Calculated properties

Crystal, Space group, Functional, ΔH_mix relative to EuZn₂Si₂ (I4/mmm) and EuZn₂Ge₂ (I4/mmm) [meV atom⁻¹], Isotropic Poisson ratio (VRH), Isotropic aggregate VP [km/s], S-wave velocity of the polycrystalline material [km/s], Debye temperature derived from elastic moduli [K]
Eu₂Zn₄Si₃Ge, #38, GGA-PBEsol, 2.357, 0.299, 4.338, 2.324, 295.9